First-principles data

gaseous Se(vinyl)2 was studied in PBE0-D3(BJ), where its Se-C distance (centre to ligand) equals 1.889 Å, its intrinsic atomic orbital charge on the central Se equals 0.27 e and its Bader charge on the central Se equals 0.33 e.
gaseous SeMe(NEtMe) was studied in PBE0-D3(BJ), where its Se-C distance (centre to ligand) equals 1.951 Å, its Se-N distance (centre to ligand) equals 1.843 Å, its intrinsic atomic orbital charge on the central Se equals 0.29 e and its Bader charge on the central Se equals 0.45 e.
gaseous SeMe(SiH3)⁻ (doublet, in loosely held pieces, anion of: methyl(silyl)selenium) was studied in ωB97X-D3(BJ), where its Se-C distance equals 3.479 Å and its Se-Si distance equals 2.184 Å.